Calculations on Sc on Al's site next to interstitial N in wurtzite AlN (P63mc) (charge +2, spin 1/2, about Cs symmetry, nucleus: N with 3 Al at 1.86 to 1.91 Å and 1 Sc at 2.02 Å, 2.8 Å from the atom with the most spin, mean of 2 alike) with PBEsol on HSE06 geometries yield an isotropic ¹⁴N hyperfine coupling a of 1.33 MHz, an axial ¹⁴N hyperfine coupling b (A∥ = a + 2b) of 1.24 MHz, a quadrupole coupling eQVzz/h of ¹⁴N of -0.99 MHz and a net spin on the atom (in its Voronoi cell) of 0.021 electrons. Calculations on single Pb atom on free-standing monolayer 1H-MoTe2 with one Te of the top layer substituted by O with RPBE on r2SCAN+rVV10 geometries (remark: the same calculation in r2SCAN+rVV10 missed its lab check) yield a binding energy (at its deepest site, against the free atom, positive if bound) of 0.55 eV and an energy relative to an adatom on the pristine sheet (at its deepest site) of 0.10 eV. Calculations on an O atom (bonded to 2 In, 1 Ga and 1 Zn; 2.35 Å from the defect) at an O vacancy holding one H (charge -1; as H on metal; the missing O was bonded to 3 In and 1 Ga; nearest metals Ga at 1.6 Å, In at 1.8 Å, In at 2.3 Å, In at 2.7 Å and In at 3.4 Å) in amorphous In-Ga-Zn oxide (In:Ga:Zn = 3:1:1) with LAK on r2SCAN geometries (remark: such values missed their lab check; a learned potential made the glass; metals trap two of the electrons, and in HSE06 such forms are almost never as stable as charge +1) yield a quadrupole coupling C_Q of ¹⁷O of 1.48 MHz. Calculations on a wurtzite Al0.86Sc0.14N(0001) film sandwiched between two Ni(111) electrodes under short-circuit boundary conditions (thickness 8 cation layers, zigzag-chain ordering of the minority cation, fcc-Ni strained to the film's in-plane lattice, single domain, abrupt interfaces, P pointing from the first layer to the last) with r2SCAN+rVV10 (remark: not checked against measurements) yield an out-of-plane polar cation-anion offset in cation plane 1 of 0.55 Å, an out-of-plane polar cation-anion offset in cation plane 2 of 0.56 Å, an out-of-plane polar cation-anion offset in cation plane 3 of 0.56 Å, an out-of-plane polar cation-anion offset in cation plane 4 of 0.56 Å, an out-of-plane polar cation-anion offset in cation plane 5 of 0.56 Å and an out-of-plane polar cation-anion offset in cation plane 6 of 0.56 Å. With LAK on r2SCAN geometries, we obtain for a Ga atom (bonded to 3 O and 1 H; to 4 O without the defect; 1.75 Å from the defect) at an O vacancy holding one H (charge +1; as H on metal; the missing O was bonded to 3 Ga; nearest metals Ga at 1.9 Å, Ga at 2.2 Å, Ga at 2.5 Å, Ga at 3.4 Å and Ga at 3.4 Å) in In-Ga-O in the amorphous phase (In:Ga at. ratio 1:5) (remark: such values missed their lab check; a learned potential made the glass; includes a lasting rearrangement of the glass) a quadrupole coupling C_Q of ⁷¹Ga of 24.1 MHz. With r2SCAN+rVV10, we obtain for the reaction S(g) → S(surface) on (010) face of orthorhombic NiSi (Pnma, b shortest), initially bare, with sulfur adsorbed at an areal density of 7.1 atoms nm⁻² (A = 1.13 nm² per surface cell) (remark: not checked against measurements; a rebuilt layer, which a real surface needn't reach; the starting surface has a lower form) a mean reaction energy (from zero up to this coverage) of -4.94 eV. Calculations on a niobium-on-hafnium substitution neighboring a lanthanum-on-hafnium substitution (Nb_Hf–La_Hf) in monoclinic hafnium oxide (P21/c, No. 14) (charge +2, spin 1, about C1 symmetry, nucleus: O with 1 O at 2.09 Å and 4 Hf at 2.20 to 2.51 Å, 8.06 Å from the atom with the most spin) with HSE yield an isotropic ¹⁷O hyperfine coupling a of -37.3 MHz, an axial ¹⁷O hyperfine coupling b (A∥ = a + 2b) of -39.3 MHz, a quadrupole coupling eQVzz/h of ¹⁷O of -7.49 MHz, a field-gradient asymmetry η of 0.04, a net spin on the atom (in its Voronoi cell) of 0.482 electrons and a net s spin on the atom (in its PAW sphere) of 0.012 electrons. Calculations on the recoil ejection of SiHCl2 from the surface of (110)-oriented Si slab with one Si-H bond per top atom, to which 3.2 HCl per nm² is then added (single trajectory, recoil energy 5.125 eV, whole SiHCl2 group kicked along the outward surface normal, 1 Si–Si bond to the surface, group's Si atom 1.43 Å below the topmost atom, 1.25 nm² cell, 0 K) with r2SCAN molecular dynamics yield a force pulling the SiHCl2 back (at 18.39 fs) of 1.97 eV/Å, a force pulling the SiHCl2 back (at 35.99 fs) of 2.08 eV/Å, a force pulling the SiHCl2 back (at 55.79 fs) of 1.92 eV/Å, a force pulling the SiHCl2 back (at 82.19 fs) of 1.76 eV/Å and a force pulling the SiHCl2 back (at 117.39 fs) of 1.71 eV/Å. Calculations on an O atom (bonded to 3 Hf at 2.05 to 2.12 Å; 0.3 Å from the defect's centre; 3.1 Å into the monoclinic HfO2 from the interface) at an O vacancy (charge +2; 3.4 Å into the monoclinic HfO2 from the interface) in a stack of m-HfO2(001) on a-SiO2 with PBEsol ΔSCF on HSE06 geometries (remark: atoms' shifts narrowly missed their lab check; one small model of the interface; atoms move off their sites; the defect has rebonded away from its first site) yield a core-level O 1s binding-energy shift (relative to the same atom without the defect) of 1.25 eV, an initial-state part of the O 1s shift (relative to the same atom without the defect) of 1.37 eV and a final-state (screening) part of the O 1s shift (relative to the same atom without the defect) of -0.12 eV. Calculations on an extra Ca atom in phosphosilicate glass with one P to eight Si (charge +1, mean over cells' lowest sites) with r²SCAN (remark: this method missed its lab check; the glass is a bond-switching model; charge or spin leaves the guest in some cells) yield a distance from Ca to its nearest atom of 2.25 Å. With harmonic transition-state theory on rev-vdW-DF2, we obtain for the reaction Rh(cod)(Cp)* → Rh(cyclo[CH2CH2CHCHCH2CHCHCH])(Cp)* + H* on Rh(211) precovered with 7.9 NH per nm² (1.78 nm² cell, cod: 1,5-cyclooctadiene) (remark: this method missed its lab check on clean surfaces' barriers; may be too fast, as any rise to the separated fragments isn't counted) a log10 of the forward rate constant in s⁻¹ (200 °C) of 0.7, a log10 of the forward rate constant in s⁻¹ (300 °C) of 2.8 and a log10 of the forward rate constant in s⁻¹ (400 °C) of 4.3. Calculations on a silicon-on-zinc substitution neighboring a copper-on-zinc substitution (Si_Zn–Cu_Zn) in B4 zinc oxide (q = +2, S = 1/2, approximately C1 symmetry) with r2SCAN on HSE06 geometries yield a net spin on all the Cu atoms of 0.65 electrons, a net spin on all the O atoms of 0.32 electrons, a net spin on all the Si atoms of 0.00 electrons and a net spin on all the Zn atoms of 0.03 electrons. With r²SCAN, we obtain for an In atom (bonded to 6 O; 2.60 Å from the defect) at interstitial H (charge +1; as a hydroxyl; nearest metals Zn at 2.4 Å, Zn at 2.5 Å, Zn at 2.5 Å, In at 2.6 Å and Zn at 2.6 Å) in In-Zn-O in the amorphous phase (In:Zn at. ratio 1:2) (remark: such values missed their lab check, which had only other elements; a learned potential made the glass) a quadrupole coupling C_Q of ¹¹⁵In of 177 MHz and a field-gradient asymmetry η of 0.56. Calculations on the dissociation step Al(C5H7O2)* → Al* + C5H7O2* (C5H7O2 = acetylacetonate) on Pt(111) (acac: acetylacetonate) with harmonic transition-state theory on rev-vdW-DF2 (remark: this method missed its lab check on barriers) yield a log10 of the forward rate constant in s⁻¹ (200 °C) of -12.5, a log10 of the forward rate constant in s⁻¹ (300 °C) of -8.1, a log10 of the forward rate constant in s⁻¹ (400 °C) of -5.0 and a log10 of the backward rate constant in s⁻¹ (300 °C, per site at unit coverages) of 11.4. With GGA-PBEsol, we obtain for the amorphous phase of Ti60Al15N25 (melt-and-quench method) (remark: a learned potential made the glass) a shortest distance from Al to the nearest Al of 2.51 Å, a shortest distance from Al to the nearest N of 1.90 Å, a shortest distance from Al to the nearest Ti of 2.50 Å, a shortest distance from N to the nearest N of 2.45 Å, a shortest distance from N to the nearest Ti of 1.90 Å and a shortest distance from Ti to the nearest Ti of 2.24 Å. With RPBE on r2SCAN geometries, we obtain for a rhodium-on-nickel substitution (Rh_Ni) in NiSi2 (nickel disilicide) (Fm-3m, No. 225) (rich limits from the elemental reference phases or the onset of spontaneous vacancy formation, neglecting secondary compound phases) (remark: not checked against measurements) a solution energy (Ni-rich, Rh from bulk Rh) of -0.62 eV and a solution energy (Si-rich, Rh from bulk Rh) of -1.56 eV.